{"compound": "HfSSe", "space_group": "C2/c", "system": "sheet, 2 layers", "method": "r²SCAN", "IP [eV]": 6.2}